With r2SCAN+U, we obtain for monoclinic CsTiP2O7 [P2_1/c] a magnetisation of 0.072 T. With r2SCAN+rVV10, we obtain for orthorhombic InPaSe3 [Cmcm] a mean Bader charge (In) of 0.67 e, a mean Bader charge (Pa) of 2.16 e and a mean Bader charge (Se) of -0.94 e. Calculations on orthorhombic ScRhPdPt [Pmmm] with r²SCAN yield a states at the Fermi level of 1.01 per eV per atom. Calculations on Li3Sr2US6 [C2/m] with r²SCAN yield a mean Bader charge (Li) of 0.91 e, a mean Bader charge (Sr) of 1.53 e, a mean Bader charge (U) of 2.18 e and a mean Bader charge (S) of -1.33 e. With r²SCAN, we obtain for tetragonal Y2NiZn7 [P-4m2] an interband ε2 (3 eV) of 6.9 and an interband ε2 (5 eV) of 7.5. Calculations on C21H28N2O6 [P1] with r2SCAN+rVV10 yield an electron mass (at 8° from a) of 18 m_e and an electron mass (at 18° from c) of 48 m_e. Calculations on tetragonal Mn3Pt12Sn [P4/mmm] with r²SCAN yield a nearest neighbours (Mn–Pt) of 2.76 Å, a nearest neighbours (Pt–Pt) of 2.76 Å and a nearest neighbours (Pt–Sn) of 2.79 Å. Calculations on triclinic Zn2Ga2Al3 [P-1] with r²SCAN yield an electrons per atom (filled shells, Al 3p) of 2.3 and a band centre from the Fermi level (filled shells, Al 3p) of -4.43 eV. Calculations on K3U2NpO9 [P-3m1] with r2SCAN+U yield an electrons per atom (filled shells, K 3p) of 6.0, a band centre from the valence band top (filled shells, K 3p) of -12.92 eV, an electrons per atom (filled shells, U 6d) of 1.6, a band centre from the valence band top (filled shells, U 6d) of -3.86 eV, an electrons per atom (filled shells, U 5f) of 2.6 and a band centre from the valence band top (filled shells, U 5f) of -1.62 eV. With HSE, we obtain for monoclinic Tl2CeAcS4 [P2/m] a theoretical least direct gap of 2.81 eV. With r²SCAN, we obtain for orthorhombic Zr3Zn3Al [Imm2] a resistivity times mean free path along worst axis of 49.9 ×10⁻¹⁶ Ω m² and a spin polarisation of current of 33 %. With r²SCAN, we obtain for monoclinic BaSrCaWO6 [Cm] a field gradient Vzz (W) of -1.85 ×10²¹ V/m² and a field gradient's asymmetry (W) of 0.58. Calculations on rhombohedral Y3ScS6 [R-3] with r2SCAN shifted to the HSE06 gap yield a refractive index at 589 nm (across c) of 2.50 and a refractive index at 589 nm (along c) of 2.46. With r²SCAN, we obtain for monoclinic HgCd2O2Cl2 [C2/m] a nearest neighbours (Hg–O) of 2.01 Å, a nearest neighbours (Cd–O) of 2.26 Å and a nearest neighbours (Cd–Cl) of 2.67 Å. With r²SCAN, we obtain for tetragonal MgPd5Ag2 [I4/mmm] a permittivity at 633 nm (ε1) of -8.9 and a permittivity at 633 nm (ε2) of 17. With r²SCAN, we obtain for BaIr2SnSb [P21/m] a nearest neighbours (Ir–Sb) of 2.65 Å, a nearest neighbours (Ir–Sn) of 2.70 Å and a nearest neighbours (Ba–Ir) of 3.22 Å. Calculations on orthorhombic CsKSe [Pnma] with r2SCAN+rVV10 shifted to the HSE06 gap yield an onset of direct absorption at 1 per μm of 3.32 eV, a theoretical onset above band gap of 0.13 eV, an onset of direct absorption at 10 per μm of 4.01 eV, a direct absorption at 589 nm of 0.00 per μm and an efficiency of an ideal solar cell 0.5 μm thick by direct absorption of 2.1 %. Calculations on tetragonal Mg4IrPd3 [P4/mmm] with r²SCAN yield a mean Bader charge (Mg) of 1.59 e, a mean Bader charge (Ir) of -2.18 e and a mean Bader charge (Pd) of -1.40 e. Calculations on monoclinic MnAs2Te4 [C2/m] with r2SCAN+rVV10 yield a shear modulus of 14.3 GPa, a Young's modulus of 36.8 GPa, a Poisson ratio of 0.29, a density of 5.98 g/cm³, a hydrostatic bulk modulus of 27.1 GPa and a universal anisotropy index of 4.3. With r²SCAN, we obtain for rhombohedral LaZrP2 [R-3m] (remark: metallic, and in good metals electrons carry most of the heat) a bulk over shear modulus of 1.63, a longitudinal sound speed of 5.95 km/s, a transverse sound speed of 3.45 km/s, a mean sound speed of 3.83 km/s, a Debye temperature of 404 K and a minimum lattice thermal conductivity of 0.90 W/(m K). With r²SCAN, we obtain for Tl2ZnPdF6 [P4/mmm] a volume of 15.0 Å³/atom. Calculations on monoclinic CsRb2K3Cl6 [C2/m] with r2SCAN+rVV10 yield an electrons per atom (filled shells, Cl 3p) of 5.8 and a band centre from the valence band top (filled shells, Cl 3p) of -0.38 eV. Calculations on monoclinic NiPt2O2(AsO4) [C2/c] with r2SCAN+U yield a volume of 11.4 Å³/atom. Calculations on rhombohedral K3Rh2O6 [R-3] with r²SCAN yield an electrons per atom (filled shells, K 3p) of 5.9, a band centre from the Fermi level (filled shells, K 3p) of -12.81 eV, an electrons per atom (filled shells, Rh 4d) of 6.8, a band centre from the Fermi level (filled shells, Rh 4d) of -3.85 eV, an electrons per atom (filled shells, O 2p) of 4.9 and a band centre from the Fermi level (filled shells, O 2p) of -3.08 eV. Calculations on Mg4SnBi [C2/m] with r²SCAN yield a plasma frequency of 4.46 eV, a rms Fermi velocity of 7.55 ×10⁵ m/s, a resistivity times mean free path of 19.6 ×10⁻¹⁶ Ω m², a lowest plasma frequency of 3.29 eV, a highest plasma frequency of 5.78 eV and a resistivity times mean free path along best axis of 12.7 ×10⁻¹⁶ Ω m². Calculations on Hf2TiIn [P4/mmm] with r²SCAN yield a mean Bader charge (Hf) of 0.33 e, a mean Bader charge (Ti) of 0.48 e and a mean Bader charge (In) of -1.14 e. With r²SCAN, we obtain for tetragonal Y3Sc2Mg [P4/mmm] a resistivity times mean free path along worst axis of 49.5 ×10⁻¹⁶ Ω m² and a spin polarisation of current of -14 %. Calculations on TlAc4I5 [C2/m] with r2SCAN+rVV10 yield a mean Bader basin volume (Tl) of 48.0 Å³, a mean Bader basin volume (Ac) of 30.4 Å³ and a mean Bader basin volume (I) of 52.3 Å³. With r²SCAN, we obtain for cubic ScPtCuAl [F-43m] an electrons per atom (filled shells, Al 3p) of 2.6 and a band centre from the Fermi level (filled shells, Al 3p) of -3.44 eV. With r²SCAN, we obtain for orthorhombic BaAlSi [Pnma] a unscreened plasma energy of free electrons of 2.45 eV, a least unscreened plasma energy over polarisations of 1.70 eV, a lowest plasmon of 11.22 eV, a sunlight absorbed by an opaque piece of 55 %, a daylight through a 10 nm film of 38 % and a width of hyperbolic range of 0.00 eV. With r²SCAN, we obtain for RhPt2Zn5 [I4/mmm] an electrons per atom (filled shells, Rh 4d) of 8.9, a band centre from the Fermi level (filled shells, Rh 4d) of -2.31 eV, an electrons per atom (filled shells, Pt 5d) of 9.3, a band centre from the Fermi level (filled shells, Pt 5d) of -3.48 eV, an electrons per atom (filled shells, Zn 3d) of 10 and a band centre from the Fermi level (filled shells, Zn 3d) of -7.52 eV. With r2SCAN+U, we obtain for Na3CoSc3O8 [R-3m] a mean Bader charge (Na) of 0.87 e, a mean Bader charge (Co) of 1.64 e, a mean Bader charge (Sc) of 2.06 e and a mean Bader charge (O) of -1.30 e.